Ag2Ba2SeTeF2 (space group P4mm), Bi_Se, sublattice concentration 1/4
functional: r2SCAN0
remark: doubtful
cell spin magnetic moment: 1 μB

GaB5N6 (space group P-62m)
functional: vdW-DF3-opt2
calculated band gap Eg: 3.38 eV

Al5Co2Rh3 (space group P2/m)
functional: PBEsol
density of states within about 0.4 eV of the Fermi energy: 0.393 states/eV per atom

ZnHgSe2 (space group P-4m2), As_Se, sublattice concentration 1/16
functional: PBEsol
substitution energy E_sub: 1.44 eV